{"compound": "IrPtSn4", "space_group": "#123", "system": "(101)-oriented surface, 3.7 Å thick", "method": "HSE", "E_vac − EF [eV]": 4.08}
{"compound": "CoGe2Hf2", "space_group": "#127", "system": "(100)-oriented surface, 6.2 Å thick", "method": "r2SCAN+rVV10", "E_vac − EF [eV]": 4.06}
{"compound": "Ag3PdSc4", "space_group": "#123", "system": "(110)-oriented surface, 7.1 Å thick", "method": "r²SCAN", "E_vac − EF [eV]": 3.50}
{"compound": "AsNbNi", "space_group": "#62", "system": "(100)-oriented surface, 6.2 Å thick", "method": "GGA-PBEsol", "E_vac − EF [eV]": 4.84}
{"compound": "P2RuSc6", "space_group": "#189", "system": "(10-10)-oriented surface, 18.5 Å thick", "method": "r²SCAN", "E_vac − EF [eV]": 2.86}
{"compound": "STeTi", "space_group": "#10", "system": "two-dimensional (2D) nanosheet, number of layers: 1", "method": "LDA", "E_vac − EF [eV]": 5.20}
{"compound": "tungsten diselenide", "system": "Sc_W center in a sheet, doped with 25% scandium", "method": "r²SCAN", "E_vac − EF [eV]": 5.47}
{"compound": "B2CRh2Y", "space_group": "#139", "system": "(100)-oriented surface, 7.5 Å thick", "method": "HSEsol", "remark": "doubtful", "E_vac − EF [eV]": 4.35}
{"compound": "Rb2MnCu2Te4", "system": "(110) film, about 8 Å thick (on the ordered crystal's own axes), with Se for the outermost Te", "method": "r²SCAN", "E_vac − EF [eV]": 4.25}
{"compound": "MgRh2W", "space_group": "#123", "system": "(110)-oriented surface, 10.1 Å thick", "method": "LDA", "E_vac − EF [eV]": 4.67}
{"compound": "Ag2La3Zn", "space_group": "#123", "system": "(110)-oriented surface, 10.6 Å thick", "method": "GGA-PBEsol", "E_vac − EF [eV]": 2.87}
{"compound": "HfCo4Ge6", "space_group": "I-42m", "system": "(001) surface, 12.8 Å film", "method": "WC", "E_vac − EF [eV]": 4.87}
{"compound": "V2Pd5", "space_group": "C2/c", "system": "(001) surface, 3.5 Å film", "method": "HSE", "remark": "doubtful", "E_vac − EF [eV]": 4.04}
{"compound": "AlCo2Zr2", "space_group": "#127", "system": "(100)-oriented surface, 10.3 Å thick", "method": "SOGGA", "E_vac − EF [eV]": 3.54}
{"compound": "NbVRu2", "space_group": "P4/mmm", "system": "(110) surface, 8.2 Å film", "method": "r²SCAN", "E_vac − EF [eV]": 4.67}
{"compound": "HfPdZn4", "space_group": "P4/mmm", "system": "(110) surface, 10.6 Å film", "method": "LDA", "E_vac − EF [eV]": 4.11}